With r²SCAN, we obtain for NbO₂F in No. 9 (calculated at 300 K) a lattice thermal conductivity κ_L of an individual 100 nm crystallite along the a axis of 2.9 W/m-K, an intragrain lattice thermal conductivity along b for a grain size of 100 nm of 2.9 W/m-K and a c-axis κ_ph within one 100 nm crystallite of 3.6 W/m-K.
With r²SCAN+U, we obtain for PdCrF6 in P-1 (at 300 K) a lattice thermal conductivity κ_L of an individual 100 nm crystallite along the a axis of 6.9 W/m-K, an intragrain lattice thermal conductivity along b for a grain size of 100 nm of 5.7 W/m-K and a c-axis κ_ph within one 100 nm crystallite of 8.8 W/m-K.
Calculations on CaSb₂Te₄ in No. 166 (calculated at 300 K) with r²SCAN+rVV10 yield a lattice thermal conductivity κ_L of an individual 100 nm crystallite along the a axis of 2.1 W/m-K, an intragrain lattice thermal conductivity along b for a grain size of 100 nm of 2.1 W/m-K and a c-axis κ_ph within one 100 nm crystallite of 0.56 W/m-K.
With r²SCAN, we obtain for ScYTeO₆ in No. 163 (calculated at 600 K) a lattice thermal conductivity κ_L of an individual 100 nm crystallite along the a axis of 3.8 W/m-K, an intragrain lattice thermal conductivity along b for a grain size of 100 nm of 3.8 W/m-K and a c-axis κ_ph within one 100 nm crystallite of 3.1 W/m-K.
With r²SCAN, we obtain for SnBaF₆ in No. 148 (calculated at 300 K) a lattice thermal conductivity κ_L of an individual 100 nm crystallite along the a axis of 1.6 W/m-K, an intragrain lattice thermal conductivity along b for a grain size of 100 nm of 1.6 W/m-K and a c-axis κ_ph within one 100 nm crystallite of 2.2 W/m-K.
With r²SCAN, we obtain for Nb2Ru3Sn2 in R3m (at 600 K) a lattice thermal conductivity κ_L of an individual 100 nm crystallite along the a axis of 3.9 W/m-K, an intragrain lattice thermal conductivity along b for a grain size of 100 nm of 3.9 W/m-K and a c-axis κ_ph within one 100 nm crystallite of 3.5 W/m-K.
Calculations on NiZnSr₃O₆ in No. 167 (calculated at 300 K) with r²SCAN+U yield a lattice thermal conductivity κ_L of an individual 100 nm crystallite along the a axis of 2.9 W/m-K, an intragrain lattice thermal conductivity along b for a grain size of 100 nm of 2.9 W/m-K and a c-axis κ_ph within one 100 nm crystallite of 4.2 W/m-K.
Calculations on PdZn₂O₄ in No. 91 (calculated at 600 K) with r²SCAN yield a lattice thermal conductivity κ_L of an individual 100 nm crystallite along the a axis of 4.1 W/m-K, an intragrain lattice thermal conductivity along b for a grain size of 100 nm of 4.1 W/m-K and a c-axis κ_ph within one 100 nm crystallite of 4.6 W/m-K.
With r²SCAN+rVV10, we obtain for Bi₂Ca₂Se₅ in No. 164 (calculated at 300 K) a lattice thermal conductivity κ_L of an individual 100 nm crystallite along the a axis of 2.3 W/m-K, an intragrain lattice thermal conductivity along b for a grain size of 100 nm of 2.3 W/m-K and a c-axis κ_ph within one 100 nm crystallite of 0.44 W/m-K.
Calculations on PdSe in No. 84 (calculated at 300 K) with r²SCAN yield a lattice thermal conductivity κ_L of an individual 100 nm crystallite along the a axis of 5.1 W/m-K, an intragrain lattice thermal conductivity along b for a grain size of 100 nm of 5.1 W/m-K and a c-axis κ_ph within one 100 nm crystallite of 3.5 W/m-K.
With r²SCAN+rVV10, we obtain for AlIn₄CuSe₈ in No. 111 (calculated at 600 K) a lattice thermal conductivity κ_L of an individual 100 nm crystallite along the a axis of 1.1 W/m-K, an intragrain lattice thermal conductivity along b for a grain size of 100 nm of 1.1 W/m-K and a c-axis κ_ph within one 100 nm crystallite of 0.81 W/m-K.
With r²SCAN+U, we obtain for CsFe3(SeO3)2F6 in P-3m1 (at 300 K) a lattice thermal conductivity κ_L of an individual 100 nm crystallite along the a axis of 2.7 W/m-K, an intragrain lattice thermal conductivity along b for a grain size of 100 nm of 2.7 W/m-K and a c-axis κ_ph within one 100 nm crystallite of 0.41 W/m-K.
Calculations on Hg₂NaO₂I in No. 180 (calculated at 300 K) with r²SCAN yield a lattice thermal conductivity κ_L of an individual 100 nm crystallite along the a axis of 2.5 W/m-K, an intragrain lattice thermal conductivity along b for a grain size of 100 nm of 2.5 W/m-K and a c-axis κ_ph within one 100 nm crystallite of 0.97 W/m-K.
Calculations on Zn₂Cd₂Te₃Se in No. 5 (calculated at 300 K) with r²SCAN+rVV10 yield a lattice thermal conductivity κ_L of an individual 100 nm crystallite along the a axis of 2.2 W/m-K, an intragrain lattice thermal conductivity along b for a grain size of 100 nm of 2.4 W/m-K and a c-axis κ_ph within one 100 nm crystallite of 2.4 W/m-K.
With r²SCAN+U, we obtain for BaMnPO₄F₂ in No. 14 (calculated at 300 K) a lattice thermal conductivity κ_L of an individual 100 nm crystallite along the a axis of 1.8 W/m-K, an intragrain lattice thermal conductivity along b for a grain size of 100 nm of 0.81 W/m-K and a c-axis κ_ph within one 100 nm crystallite of 1.6 W/m-K.
Calculations on MoCu₂O₅ in No. 12 (calculated at 300 K) with r²SCAN yield a lattice thermal conductivity κ_L of an individual 100 nm crystallite along the a axis of 1.8 W/m-K, an intragrain lattice thermal conductivity along b for a grain size of 100 nm of 1.1 W/m-K and a c-axis κ_ph within one 100 nm crystallite of 1.1 W/m-K.
Calculations on double perovskite MnNiDy₂O₆ (calculated at 300 K) with r²SCAN+U yield a lattice thermal conductivity κ_L of an individual 100 nm crystallite along the a axis of 4.2 W/m-K, an intragrain lattice thermal conductivity along b for a grain size of 100 nm of 4.2 W/m-K and a c-axis κ_ph within one 100 nm crystallite of 4.3 W/m-K.
With r²SCAN, we obtain for LaSiBO₅ in No. 144 (calculated at 300 K) a lattice thermal conductivity κ_L of an individual 100 nm crystallite along the a axis of 2.0 W/m-K, an intragrain lattice thermal conductivity along b for a grain size of 100 nm of 2.0 W/m-K and a c-axis κ_ph within one 100 nm crystallite of 4.2 W/m-K.
Calculations on Li2BeSiTe4 in I-4 (at 600 K) with r²SCAN+rVV10 yield a lattice thermal conductivity κ_L of an individual 100 nm crystallite along the a axis of 1.7 W/m-K, an intragrain lattice thermal conductivity along b for a grain size of 100 nm of 1.7 W/m-K and a c-axis κ_ph within one 100 nm crystallite of 2.0 W/m-K.
With r²SCAN, we obtain for IrScSrO₆ in No. 149 (calculated at 300 K) a lattice thermal conductivity κ_L of an individual 100 nm crystallite along the a axis of 2.6 W/m-K, an intragrain lattice thermal conductivity along b for a grain size of 100 nm of 2.6 W/m-K and a c-axis κ_ph within one 100 nm crystallite of 1.8 W/m-K.
Calculations on BiInNi₂Zr₂ in No. 122 (calculated at 600 K) with r²SCAN yield a lattice thermal conductivity κ_L of an individual 100 nm crystallite along the a axis of 3.8 W/m-K, an intragrain lattice thermal conductivity along b for a grain size of 100 nm of 3.8 W/m-K and a c-axis κ_ph within one 100 nm crystallite of 2.9 W/m-K.
Calculations on BiMnO₅P in No. 2 (calculated at 600 K) with r²SCAN+U yield a lattice thermal conductivity κ_L of an individual 100 nm crystallite along the a axis of 1.4 W/m-K, an intragrain lattice thermal conductivity along b for a grain size of 100 nm of 1.3 W/m-K and a c-axis κ_ph within one 100 nm crystallite of 1.5 W/m-K.
Calculations on CoSO4 in Cmcm (at 600 K) with r²SCAN+U yield a lattice thermal conductivity κ_L of an individual 100 nm crystallite along the a axis of 3.6 W/m-K, an intragrain lattice thermal conductivity along b for a grain size of 100 nm of 2.4 W/m-K and a c-axis κ_ph within one 100 nm crystallite of 2.6 W/m-K.
With r²SCAN, we obtain for Sc₅Ge₄ in No. 62 (calculated at 600 K) (remark: metallic, and in good metals electrons carry most of the heat; by PBEsol, their part is 4.6 W/(m K) at 300 K; the lattice part leaves out scattering by electrons, so may be too high) a lattice thermal conductivity κ_L of an individual 100 nm crystallite along the a axis of 1.3 W/m-K, an intragrain lattice thermal conductivity along b for a grain size of 100 nm of 1.3 W/m-K and a c-axis κ_ph within one 100 nm crystallite of 1.2 W/m-K.